Computed values

| compound | space group | system | method | remark | result |
|---|---|---|---|---|---|
| Co2GaSn | P4/mmm | at 9 GPa | DFT (PBE) | doubtful: the average over energy may be far from the value at the Fermi level itself, and can even change the other way | D(E) averaged from about 0.2 eV below to about 0.2 eV above EF 0.436 states/eV per atom; spin polarization around the Fermi energy 20.82 % |
| InGaNAs | R3m | - | DFT (PBE) | doubtful | D(E) averaged from about 0.2 eV below to about 0.2 eV above EF 0.312 states/eV per atom; average Fermi velocity 3.628 10⁵ m/s |
| Pt2CuAl2 | P3m1 | - | r2SCAN meta-GGA | - | D(E) averaged from about 0.2 eV below to about 0.2 eV above EF 0.439 states/eV per atom |
| TaNb3P4 | Imm2 | - | revPBE | - | D(E) averaged from about 0.2 eV below to about 0.2 eV above EF 0.228 states/eV per atom |
| Cd5SeTe4 | C2/m | on the lattice of Sn5SeTe4 | revPBE | doubtful | D(E) averaged from about 0.2 eV below to about 0.2 eV above EF 0.160 states/eV per atom |
| LaHg2 | P6/mmm | (0001) in-plane biaxial strain of -1% | DFT (PBEsol) | - | D(E) averaged from about 0.2 eV below to about 0.2 eV above EF 0.724 states/eV per atom; average Fermi velocity 5.480 10⁵ m/s; energy relative to the unstrained structure 1.484 meV per atom; ⟨σ∥⟩ (tension positive) -1.198 GPa |
| AuAg3 | Pmmn | +2.4% axial strain in the [010] direction | DFT (PBEsol) | - | D(E) averaged from about 0.2 eV below to about 0.2 eV above EF 0.238 states/eV per atom; uniaxial stress (tension positive) 3.343 GPa |
| rock-salt tin monophosphide | - | - | DFT-LDA | - | D(E) averaged from about 0.2 eV below to about 0.2 eV above EF 0.302 states/eV per atom; average Fermi velocity 14.60 10⁵ m/s |